First-principles data

With PBEsol on HSE06 geometries, we obtain for a carbon–magnesium defect pair (CO–MgHf) in baddeleyite-type HfO2 (charge -1, spin 1/2, on the O site with 3 Hf at a mean 2.08 Å, about C1 symmetry, nucleus: Hf with 6 O at 1.98 to 2.32 Å and 1 C at 2.47 Å, 2.47 Å from the atom with the most spin) (remark: this charge is never the stable one; the isotropic part lacks core polarization) an isotropic ¹⁷⁷Hf hyperfine coupling a of 58.3 MHz and an axial ¹⁷⁷Hf hyperfine coupling b (A∥ = a + 2b) of 4.92 MHz.